Computed values

Calculations on Nb2Ru3Pd3 [Pmmm] with r²SCAN yield an interband ε2 (3 eV) of 28 and an interband ε2 (5 eV) of 8.5.
With r²SCAN, we obtain for RhZn$_5$ [P-62m] an interband ε2 (3 eV) of 17 and an interband ε2 (5 eV) of 6.4.
With r²SCAN, we obtain for HfNi$_9$Sn$_2$ [P4/mmm] an interband ε2 (0.5 eV) of 35, an interband ε2 (0.75 eV) of 52, an interband ε2 (1 eV) of 71, an interband ε2 (1.25 eV) of 54, an interband ε2 (1.5 eV) of 49 and an interband ε2 (2 eV) of 23.
With r²SCAN, we obtain for CaMg$_6$Zn$_6$ [P6/mmm] an interband ε2 (3 eV) of 8.4 and an interband ε2 (5 eV) of 2.0.
Calculations on Zr$_2$BCl$_2$ [R-3m] with r²SCAN+rVV10 yield an interband ε2 (0.5 eV) of 0.00, an interband ε2 (0.75 eV) of 0.01, an interband ε2 (1 eV) of 0.31, an interband ε2 (1.25 eV) of 2.0, an interband ε2 (1.5 eV) of 4.1 and an interband ε2 (2 eV) of 4.5.
With r²SCAN, we obtain for CaLaRh$_5$As$_2$ [P4/mmm] an interband ε2 (0.5 eV) of 28, an interband ε2 (0.75 eV) of 34, an interband ε2 (1 eV) of 52, an interband ε2 (1.25 eV) of 39, an interband ε2 (1.5 eV) of 36 and an interband ε2 (2 eV) of 18.
With r²SCAN, we obtain for Ca2ZrTiAs4 [P2/m] an interband ε2 (3 eV) of 12 and an interband ε2 (5 eV) of 9.2.
With r²SCAN, we obtain for La$_2$ScNiIr$_2$Sn$_3$ [Amm2] an interband ε2 (0.5 eV) of 45, an interband ε2 (0.75 eV) of 30, an interband ε2 (1 eV) of 28, an interband ε2 (1.25 eV) of 27, an interband ε2 (1.5 eV) of 28 and an interband ε2 (2 eV) of 22.
With r²SCAN, we obtain for ZrNi$_4$Cu [F-43m] an interband ε2 (3 eV) of 13 and an interband ε2 (5 eV) of 9.8.
Calculations on CuAuIn [Imma] with r²SCAN yield an interband ε2 (3 eV) of 10 and an interband ε2 (5 eV) of 4.9.
Calculations on YScPtAg [P4mm] with r²SCAN yield an interband ε2 (0.5 eV) of 47, an interband ε2 (0.75 eV) of 22, an interband ε2 (1 eV) of 13, an interband ε2 (1.25 eV) of 10, an interband ε2 (1.5 eV) of 9.7 and an interband ε2 (2 eV) of 8.2.
With r²SCAN, we obtain for Sc6Mo7 [R-3m] an interband ε2 (3 eV) of 15 and an interband ε2 (5 eV) of 10.
Calculations on Ca$_2$Pt$_4$Zn$_5$ [Fmmm] with r²SCAN yield an interband ε2 (3 eV) of 8.3 and an interband ε2 (5 eV) of 6.1.
With r²SCAN, we obtain for Sc2Ga2Al3 [C2/m] an interband ε2 (0.5 eV) of 70, an interband ε2 (0.75 eV) of 48, an interband ε2 (1 eV) of 36, an interband ε2 (1.25 eV) of 28, an interband ε2 (1.5 eV) of 25 and an interband ε2 (2 eV) of 22.
With r²SCAN, we obtain for La$_2$CuZn$_3$Al$_4$ [P-4m2] an interband ε2 (0.5 eV) of 43, an interband ε2 (0.75 eV) of 25, an interband ε2 (1 eV) of 24, an interband ε2 (1.25 eV) of 24, an interband ε2 (1.5 eV) of 25 and an interband ε2 (2 eV) of 22.
With r²SCAN, we obtain for Nb3Ru [Fm-3m] an interband ε2 (0.5 eV) of 76, an interband ε2 (0.75 eV) of 77, an interband ε2 (1 eV) of 72, an interband ε2 (1.25 eV) of 69, an interband ε2 (1.5 eV) of 52 and an interband ε2 (2 eV) of 31.